Calculated properties

## SnPd2Ca [Pna21, no. 33], (1 0 0) facet, 11.2 Å slab
DFT-r2SCAN results
γ_surf: 1.0 J m-2

## Cu5YLa4 [P4/mmm, no. 123], (1 1 0) facet, 5.0 Å slab
DFT-r2SCAN results
γ_surf: 0.9 J m-2

## BaLi2GeO4 [I-42m, no. 121], (1 0 0) facet, 8.1 Å slab
DFT-HSE06 results
γ_surf: 0.8 J m-2

## Pt2YBaP2 [P-3m1, no. 164], (11-20) facet, 6.2 Å slab
DFT-r2SCAN results
γ_surf: 1.2 J m-2